crystal; system; functional; remark; Eth (thermochemical, 0 K) [eV]
gas-phase ion-pair formation e⁻ + AuMe(PF3) → AuMe⁺ + PF3⁻ + e⁻; -; PBE0-D3(BJ)//ωB97X-D3(BJ); not checked against measurements; 11.05
gas-phase dissociative ionization e⁻ + HfCpBr2 → HfCpBr⁺ + Br + 2 e⁻; -; B2GP-PLYP-D3(BJ)//ωB97X-D3(BJ); not checked against measurements; 11.10
AsI + I⁺ + 2e⁻ channel in the electron ionization of gas-phase AsI2; -; B2GP-PLYP-D3(BJ)//ωB97X-D3(BJ); not checked against measurements; 12.25
Mo(OH)2 + O⁺ + 2e⁻ channel in the electron ionization of gas-phase MoO(OH)2; -; B2GP-PLYP-D3(BJ)//ωB97X-D3(BJ); "not checked against measurements; a ground state's spin is unsure"; 20.55
gas-phase dissociative ionization e⁻ + Ru(allyl)I(CO)2 → RuI(CO)2 + allyl⁺ + 2 e⁻; -; PBE0-D3(BJ)//ωB97X-D3(BJ); not checked against measurements; 10.56
the gas-phase ion-pair formation e⁻ + WF2Cl → WF2⁺ + Cl⁻ + e⁻; -; CCSD(T)//ωB97X-D3(BJ); not checked against measurements; 8.91
the gas-phase dissociative electron attachment e⁻ + SiCl(NMe2)2 → SiCl(NMe2)⁻ + NMe2; -; ωB97M-V//ωB97X-D3(BJ); not checked against measurements; 1.66
Sn(SiCl3)Cl2 + Cl⁺ + 2e⁻ channel in the electron ionization of gas-phase Sn(SiCl3)Cl3; -; r²SCAN-D4//ωB97X-D3(BJ); not checked against measurements; 16.58
gas-phase ion-pair dissociation e⁻ + GeH3I → GeH3⁺ + I⁻ + e⁻; -; ωB97M-V//ωB97X-D3(BJ); not checked against measurements; 7.72
gas-phase ion-pair dissociation e⁻ + SnFI3 → SnI3⁺ + F⁻ + e⁻; -; CCSD(T)//ωB97X-D3(BJ); not checked against measurements; 8.83
gas-phase electron-impact dissociative ionization RuI2(CO) + e⁻ → CO⁺ + RuI2 + 2e⁻; -; B2GP-PLYP-D3(BJ)//ωB97X-D3(BJ); not checked against measurements; 15.78
the gas-phase dissociative ionization e⁻ + GeHI3 → GeHI2⁺ + I + 2 e⁻; -; ωB97M-V//ωB97X-D3(BJ); not checked against measurements; 10.06
AsF4 + F⁺ + 2e⁻ channel in the electron ionization of gas-phase AsF5; -; B2GP-PLYP-D3(BJ)//ωB97X-D3(BJ); not checked against measurements; 21.65
gas-phase ion-pair dissociation e⁻ + CH2FCHF2 → CHF2CHF⁺ + H⁻ + e⁻; parent molecule: 1,1,2-trifluoroethane; CCSD(T)//ωB97X-D3(BJ); not checked against measurements; 12.85
the gas-phase ion-pair formation e⁻ + SiHCl3 → SiCl3⁺ + H⁻ + e⁻; -; CCSD(T)//ωB97X-D3(BJ); not checked against measurements; 11.05
the gas-phase dissociative ionization e⁻ + ZnH(NMe2) → Zn(NMe2) + H⁺ + 2 e⁻; -; ωB97M-V//ωB97X-D3(BJ); not checked against measurements; 16.97